Calculated properties

The ligand transfer F* + AlF(CH3)2 → CH3* + AlF2(CH3), which hands CH3 to a top Si atom (originally bonded to 3 O and 1 F) on low-cristobalite SiO2(101) with 4.9 F per nm² (1.63 nm² surface cell) was studied in transition-state theory on ωB97M-V//r2SCAN+rVV10 with a CCSD(T) cluster correction (remark: r2SCAN+rVV10 missed its lab check on barriers; a higher saddle may lie on the way), where its log10 of the rate of crossing the barrier in s⁻¹ (from the gas at 1 Torr, per free site, 150 °C) equals -6.3, its log10 of the rate of crossing the barrier in s⁻¹ (from the gas at 1 Torr, per free site, 250 °C) equals -5.2, its log10 of the rate of crossing the barrier in s⁻¹ (from the gas at 1 Torr, per free site, 350 °C) equals -4.4, its log10 of the rate constant of crossing the barrier in s⁻¹ (from the adsorbed state, 150 °C) equals -0.7, its log10 of the rate constant of crossing the barrier in s⁻¹ (from the adsorbed state, 250 °C) equals 1.5 and its log10 of the rate constant of crossing the barrier in s⁻¹ (from the adsorbed state, 350 °C) equals 3.0. The etch step (*N)2(*NH)Si(NH2) + HCl(g) → (*N)2(*NH)SiCl + NH3(g) (HCl replacing NH2) on β-Si3N4(0001) with 6.0 NH2 and 6.0 NH per nm² (1.50 nm² cell) was studied in transition-state theory on ωB97M-V//r2SCAN+rVV10 (remark: r2SCAN+rVV10 missed its lab check on barriers; a higher saddle may lie on the way; the saddle covers only a later part of the step), where its log10 of the rate of crossing the barrier in s⁻¹ (from the gas at 1 Torr, per free site, 250 °C) equals -6.8, its log10 of the rate of crossing the barrier in s⁻¹ (from the gas at 1 Torr, per free site, 600 °C) equals -3.0, its log10 of the rate constant of crossing the barrier in s⁻¹ (from the adsorbed state, 25 °C) equals -17.3, its log10 of the rate constant of crossing the barrier in s⁻¹ (from the adsorbed state, 250 °C) equals -4.3 and its log10 of the rate constant of crossing the barrier in s⁻¹ (from the adsorbed state, 600 °C) equals 2.7.